PdScSi in P-62m / PBEsol (remark: without LO-TO splitting) / highest optical phonon frequency at Γ 357 cm-1
PbH₂CdO₂Cl₂ in P3m1 / G0W0+BSE / binding energy E_b of the lowest-energy direct exciton 0.560 eV / first bright exciton energy E_X 4.608 eV / BSE refractive index at 589 nm 2.027
NiRh₂YB in P4/mmm / GAM (remark: without LO-TO splitting) / highest optical phonon frequency at Γ 591 cm-1
Ga6P2As3Sb in P-4m2 / HISS / volume per atom 22.5 Å³ per atom
copper diselenite in C2/c / r2SCAN+D3(BJ) (remark: not the ground state) / net spin moment 0.12 μ_B/atom
NbMo3S8 in R3m / r²SCAN / electronic DOS in a window of about ±0.4 eV centered on the Fermi energy 0.319 states/eV per atom
CoMo₂ in I4/mcm / LAK / volume per atom 14.4 Å³ per atom
Pd₂Ti in I4/mmm / vdW-DF2 / electronic DOS in a window of about ±0.2 eV centered on the Fermi energy 0.751 states/eV per atom / ⟨v_F⟩ 2.811 10⁵ m/s